First-principles data

According to r²SCAN with HSE06 band edges, interstitial F in Ga3AlP4 (P-43m) (an ordered alloy, in the growth that favours it most, with chemical potentials relative to the elements of -4.67 eV for F) (remark: a lower state may be missing; not checked against measurements) has a defect formation energy at the valence band maximum (q = +1) of 2.53 eV, a defect formation energy at the valence band maximum (q = -1) of 3.40 eV and a formation energy for EF in the middle of the band gap of 2.26 eV.

According to HSE06, a Si dangling bond (backed by two C and one N) with added NH2 near the interface of nitrided SiO2 on 4H-SiC(11-20) (0.7 Å into the 4H-SiC from interface 2) (remark: one site in one model; the site was built around H, so may be tight; a lower structure may be missing; its depth differs with its charge; not checked against measurements) has a passivation reaction energy (negative if exothermic) exchanging atoms with N2 molecules and H2 molecules (Fermi level at mid-gap of 4H-SiC) of -2.74 eV and a ΔEr of passivation by NH3 releasing 1/2 H2 (ΔEr < 0 exothermic), EF = midgap of 4H-SiC of -1.63 eV.

At the r2SCAN level, silicon (space group Fd-3m) with a substitutional titanium concentration of 1.5×10²¹ atoms/cm³ (3.12 at.%) (periodically repeated neutral dopants, lattice constants fixed at the undoped r2SCAN values) (remark: not checked against measurements) shows a calculated lattice-strain component of ΔEg upon doping of 0.025 eV.

At the RPBE on rescaled rev-vdW-DF2 geometries level, outward oxygen transport at the (111)-oriented platinum surface (adsorbed oxygen at 14.8 atoms per nm² (7 per cell), only the most loosely bound atom below the surface, moving from its most favorable site between 2.15 and 4.3 Å deep to the most favorable one at most 2.15 Å deep) (remark: not checked against measurements; metastable, as a structure with a displaced host atom lies lower; the saddle leads to a state with a displaced host atom; not the effective barrier, as the route passes a lower minimum that would trap the atom) shows a saddle-point energy relative to the initial site, ZPE not included of 0.48 eV.

At the HSE06 level, interstitial hydrogen adjacent to a beryllium-for-gallium substitution in beta-Ga2O3 (C2/m, No. 12) (most stable geometry for each charge state) (remark: not checked against measurements) shows a lowest eigenvalue of the elastic dipole tensor in charge state 0 (positive for lattice expansion) of -9.7 eV, a median of the three elastic dipole tensor eigenvalues for the defect with charge 0 (positive when the crystal tends to expand) of -8.7 eV and a largest eigenvalue of the defect force-dipole tensor at charge 0 (positive when the defect expands the lattice) of -3.6 eV.

At the r²SCAN+rVV10 level, the non-polar Pbcn phase of HfO2 with 3.12% of the cations replaced by Mg and 3.12% by W (zero stress, one Hf30MgWO64 special quasirandom structure (SQS)) shows a V per cation of 36.26 Å^3.

At the ωB97M-V//r²SCAN+rVV10 level, the reaction OH* + AcOH → OAc* + H2O (surface group's replacement) on OH-terminated anatase TiO2(001) with 4.7 terminal OH groups per nm² (in-plane supercell area 1.28 nm²) (remark: not checked against measurements) shows an adsorption energy before reaction (negative if bound) of -0.86 eV, a ΔE_rxn from the separated reactants to the separated products of -0.10 eV, an overall reaction energy at the best site found, separated reactants to separated products of -0.14 eV, an energy of reaction from isolated reactants to adsorbed products, before any product desorbs of -0.68 eV and a ΔE_des of the gaseous product of 0.58 eV.

At the r²SCAN molecular dynamics level, the recoil ejection of HfCl from the surface of hydroxylated monoclinic HfO2(001), with 7.6 bridging OH per nm², then modified (OH replaced by Cl: 1.9 per nm²) (centre-of-mass kick of 20.37 eV on HfCl along the outward normal, anchored by 5 Hf-O bonds, Hf 2.25 Å under the highest atom, 1.06 nm² cell, 0 K, one trajectory, fragment defined as the kicked atoms plus attached ligands, excluding any that came off) (remark: may be off, as the trajectory didn't conserve energy well) shows a decelerating force on the departing fragment at 13.3 fs of 6.45 eV/Å, a decelerating force on the departing fragment at 25.3 fs of 6.74 eV/Å, a decelerating force on the departing fragment at 40.3 fs of 6.39 eV/Å, a decelerating force on the departing fragment at 56.8 fs of 4.11 eV/Å, a decelerating force on the departing fragment at 74.8 fs of 3.61 eV/Å and a decelerating force on the departing fragment at 95.8 fs of 1.41 eV/Å.

According to HSE06, a magnesium-for-zirconium substitution adjacent to a fluorine-for-oxygen substitution in monoclinic O2Zr (P2_1/c, No. 14) (charge 0, spin 1/2, on the O site with 3 Zr at a mean 2.09 Å, about C1 symmetry, nucleus: O with 2 Zr at 2.01 to 2.02 Å and 1 Mg at 2.15 Å, 2.73 Å from the atom with the most spin) (remark: this charge is never the stable one) has a principal component of A(¹⁷O) with the smallest absolute value of 0.04 MHz, a ¹⁷O A-tensor eigenvalue of intermediate magnitude of 0.18 MHz, a largest-magnitude principal value of the ¹⁷O hyperfine tensor of -16.5 MHz and a core-polarization contribution to the ¹⁷O isotropic hyperfine coupling constant of 4.45 MHz.

At the r2SCAN level, a suspended (110)-oriented film, 2.95 nm in thickness, of tetragonal AlTi (P4/mmm, No. 123) (indices of the four-atom cell, 21 atomic layers, Al-terminated on both faces, 300 K, current along [1-10], projected onto atomic spheres) (remark: magnetic here, unlike the bulk, perhaps spuriously; functionals differ widely on its moments) shows a fraction of the ballistic conductance carried by surface states (more than 75% of their weight within 5 Å of the surface) of 6 %.

At the optB88-vdW//rev-vdW-DF2 level, the reaction AlH3(N(CH3)3)* → AlH3* + N(CH3)3* on Al/Co-terminated CoAl(110) precovered with 3.3 CH2CHCH2 per nm² (slab cell with a surface area of 0.91 nm²) (remark: the same calculation in rev-vdW-DF2 missed its lab check on clean surfaces' barriers; the clean surface was searched harder than the layer; only an estimate, as no saddle converged) shows a change in apparent activation energy relative to the clean surface, both measured from the gas phase of 0.31 eV.

According to r²SCAN+rVV10//rev-vdW-DF2, the reaction RhCl(CO)2* → Rh(CO)2* + Cl* on Al/Rh-terminated RhAl(110) precovered with 5.9 CH3 per nm² (1.01 nm² cell) (remark: the same calculation in rev-vdW-DF2 missed its lab check on clean surfaces' barriers; it may split as it lands; no saddle, as the path falls straight to the products; the top lies below the separated reactants or products) has an energy barrier of the proposed pathway from the adsorbed reactant of -0.15 eV.

At the rev-vdW-DF2 level, HI(ads) → H(ads) + I(ads) over Rh(111) at 3.0 nm⁻² CH2CHCH2 precoverage (slab cell with a surface area of 1.01 nm²) (remark: not checked against measurements; an adsorbed state may be short-lived) shows a reaction energy with each species adsorbed separately of -2.03 eV.

At the HSE06-D3(BJ)//r²SCAN+rVV10 with a ωB97M-V cluster correction level, the reaction Si-H* + SiH2Me2 → Si-SiHMe2* + H2 (ligand exchange on a hydrogen-ended surface) on Si(100)-(2×1), with one H on each dimer atom (1.18 nm² cell) (remark: not checked against measurements) shows a reactant adsorption energy (negative if bound) of -0.37 eV, a ΔE_rxn (separated reactants → separated products) of -0.21 eV, an E(adsorbed products before desorption) − E(separated reactants) of -0.24 eV and an energy required to desorb the gaseous product of 0.03 eV.

At the PBEsol on HSE06 geometries level, a scandium-for-lanthanum substitution in A-type La2O3 (charge -1, spin 1/2, about Cs symmetry, nucleus: Sc with 4 O at 2.00 to 2.02 Å, part of the defect, 3.52 Å from the atom with the most spin) (remark: the cell is far too small for this state) shows a Voronoi spin population of the atom of 0.015 electrons.

At the HSE06 level, interstitial hydrogen adjacent to a vacancy on the silicon sublattice in 4H-CSi (at the h site of Si, total magnetic moment 1 μ_B for q = 0 and 2 μ_B for q = -1) (remark: may be a broken-symmetry spin state; the spin is unsure; such values missed their lab check) shows a luminescence band width at 0 K for capture of an electron by the defect with charge 0 of 0.34 eV and an emission FWHM at 0 K for hole capture in charge state -1 of 0.34 eV.

According to HSE06, a single Si vacancy in the near-interface region of HfSiO4 on (001)-oriented Si (4-fold Si-coordinated site in Si, 1.8 Å away from interface 1, where the upper Si(001) face meets HfSiO4) (remark: one site in one model; a metastable level; a nearby site is lower; a lower state of another sort isn't counted; the defect moves or rebonds away from this site; its rebonding leaves an atom further out short of a bond; not converged with the cell's size; this method missed its lab check) has a -1/-2 trap level above the silicon valence band edge of 0.87 eV, a depth of the (-1/-2) transition level below the Si conduction band edge of 0.26 eV, a -1/-2 trap level above the valence band edge of amorphous HfSiO4 of 3.64 eV and an energy from the -1/-2 transition level up to the amorphous HfSiO4 CBM of 2.26 eV.

At the HSE06 level, N on O's site next to Si on Al's site in alpha-Al2O3 (R-3c) (in its lowest form at each charge) (remark: not checked against measurements) shows a lowest eigenvalue of the elastic dipole tensor in charge state 0 (positive for lattice expansion) of -2.6 eV, a median of the three elastic dipole tensor eigenvalues for the defect with charge 0 (positive when the crystal tends to expand) of -1.6 eV and a largest eigenvalue of the defect force-dipole tensor at charge 0 (positive when the defect expands the lattice) of -0.2 eV.

According to r²SCAN+rVV10, OH on F/H-terminated GaN(10-10) (one F atop every surface Ga, one H atop every surface N) (non-dissociative adsorption, θ = 1.01 nm⁻²) (remark: a bond of the surface opens) has a shortest bond length between an O atom of the adsorbate and an Ga atom of the surface of 1.80 Å, a length of the shortest O-H···F H-bond, measured from the adsorbate H atom to the acceptor of 1.81 Å and a largest O-H bond length change, adsorbed minus free molecule of -0.002 Å.

According to DD-r²SCAN, C on Si's site next to Mg on Si's site in α-quartz SiO2 (P3221) (in its lowest form at each charge) (remark: not checked against measurements) has a minimum principal component of the elastic dipole tensor, charge state -2, Fermi level at the valence band maximum (positive for expansion) of -5.5 eV, a median eigenvalue of Pij for q = -2 and EF = Ev (positive = lattice expansion) of -3.5 eV and a highest principal component of the elastic dipole tensor, P_max (charge state -2, Fermi level at the valence band maximum, positive for expansion of the host) of 4.0 eV.

According to HSE06, Zn on Al's site near the interface of amorphous Al2O3 on amorphous InGaZnO4 (4.9 Å into the amorphous Al2O3 from interface 2, at a site bonded to 5 O) (remark: one site in one model; this method missed its lab check; includes rebonding) has a charge transition level above the a-InGaZnO4 VBM for 0 → -1, at the fixed geometry of the initial charge state of 3.09 eV, a reorganisation energy released in charge state -1 after vertical charge transition from 0 of 1.86 eV and a configuration coordinate displacement ΔQ for the 0/-1 transition of 7.0 amu^½ Å.

At the G0W0@r²SCAN + r²SCAN relaxation energies level, I on Ge's site in diamond-cubic Ge (Fd-3m) (remark: an unsure finite-size correction; spin-orbit coupling matters here, and is left out; a charge may not be stable; not converged with the cell's size; not checked against measurements) shows a (0/1-) thermodynamic transition level above the valence band edge of 0.80 eV.

At the HSE06 level, a tungsten-for-aluminum substitution in luzonite Ga0.75Al0.25As (P-43m, No. 215) (ordered alloy) (remark: spin-orbit coupling matters here, and is left out; less sure for a partly filled d or f shell) shows a (1+/0) thermodynamic transition level above the valence band edge of 1.02 eV, a (1+/0) thermodynamic transition level below the conduction band edge of 0.65 eV, a (0/1-) thermodynamic transition level above the valence band edge of 1.45 eV and a (0/1-) thermodynamic transition level below the conduction band edge of 0.22 eV.

According to PBEsol on r²SCAN geometries, interstitial germanium in hexagonal B2Ti (P6/mmm, No. 191) (remark: not checked against measurements; may not be converged with the cell's size; it pushes an atom of B off its site) has a dissolution energy of Ge, referenced to bulk Ge of 9.45 eV.

At the r²SCAN+rVV10 level, a parallel bilayer of GaSe-type InS on ZrSe2 in AbC CaaC stacking (sites lettered from the bottom, anions in capitals, strained to a common lattice) (remark: not checked against measurements) shows an energy relative to AbC AbbA stacking of 81.27 meV per unit cell, a spacing of the atomic planes bounding the van der Waals gap of 3.714 Å and a potential step ΔV (upper minus lower vacuum) of 76.4 mV.

At the PBEsol on HSE06 geometries level, interstitial tungsten in ZB AsGa (charge +1, spin 1/2, about C3v symmetry, nucleus: As with 4 Ga at 2.37 to 2.46 Å, 5.11 Å from the atom with the most spin) shows a ⁷⁵As nuclear quadrupole coupling constant of 46.6 MHz and a Voronoi spin population of the atom of 0.039 electrons.

At the RPBE ΔSCF on r²SCAN+rVV10 geometries level, a surface Mo atom (bonded to 10 Mo, and to C of the adsorbate; level with the adsorbate-free surface's top heavy atom; one of 2 alike) beside intact adsorbed RuCp2 on uncovered (110) face of molybdenum (areal coverage of 0.89 per square nanometer) (remark: its lab check passed, but had no case like this; partly dissociated, with a bond stretched by over 18%) shows a Mo 3d5/2 core-level binding energy relative to EF (calibrated against one experimental peak) of 227.71 eV and a molybdenum 3d5/2 core-electron binding energy shift (ΔCEBE) from the same level in the substrate of -0.19 eV.

According to r²SCAN with semicore states, an O atom (bonded to 4 In at 2.12 to 2.26 Å) in amorphous phase of In-Ga-Zn-O with 5:1:3 cation stoichiometry (pristine structure from quench run 5) (remark: such values missed their lab check; a learned potential made the glass) has a C_Q (e²qQ/h) of ¹⁷O of -1.58 MHz.

At the r2SCAN level, a Ga atom (with a share of the trapped electrons; neighbours O at 1.84, 1.92 and 1.95 Å; nearest metal Ga at 2.47 Å; 1.65 Å from the defect) at an O vacancy with one H 2.8 Å away (charge -1; as H on metal; the missing O was bonded to 3 Ga; the metals nearest to the vacant site are Ga at 1.5 Å, Ga at 1.6 Å, Ga at 2.3 Å, Ga at 2.9 Å and Ga at 3.1 Å) in gallium zinc oxide (amorphous, 5 Ga per 1 Zn) (remark: such values missed their lab check; a learned potential made the glass; metals trap two of the electrons) shows a C_Q (e²qQ/h) of ⁷¹Ga of -26.2 MHz and an EFG tensor asymmetry of 0.40.

At the r²SCAN+rVV10 on rev-vdW-DF2 geometries level, an ordered monolayer of the carboxylic acid C19H38O2 (R-COOH → RCOO* + ½ H2, R = octadecyl) on clean β-Mo2N (001) surface (3.69 molecules/nm², 2 per cell) (remark: not checked against measurements; r2SCAN+rVV10's magnetism here may be an artefact; the uncoated surface has a lower, rebuilt form) shows an energy of reaction per attached molecule starting from the unfunctionalised substrate and the gas (negative if downhill) of -3.96 eV.

At the DD-PBE0 on HSE06 geometries level, F on O's site next to F on O's site in HfZrO4 (Pc) (polar orthorhombic phase, Hf and Zr in alternate (001) planes, charge -1, spin 1/2, on the O site with 1 Hf and 2 Zr at a mean 2.11 Å and the O site with 1 Hf and 2 Zr at a mean 2.11 Å, about C1 symmetry, nucleus: Zr with 5 O at 2.17 to 2.80 Å and 2 F at 2.20 to 2.32 Å, with the most spin) (remark: hardly checked against measurements for such a metal; this charge is never the stable one; the orbital term is left out, and may be large; the isotropic part lacks core polarization) shows a Zr-91 spin-dipolar hyperfine constant A_dip (A∥ = A_iso + 2A_dip) of -13.2 MHz.

According to r²SCAN with HSE06 band edges, Nb on Mg's site in MgZnO2 (Pmc21) (an ordered alloy, in the growth that favours it most, with chemical potentials relative to the elements of -2.41 eV for Nb and -2.66 eV for Mg) (remark: the host itself is unstable; the chemical potentials are unsure; an unsure finite-size correction; not checked against measurements) has a defect formation energy at the valence band maximum (q = +3) of -6.19 eV, a defect formation energy at the valence band maximum (q = +2) of -3.67 eV and a formation energy for EF in the middle of the band gap of -0.39 eV.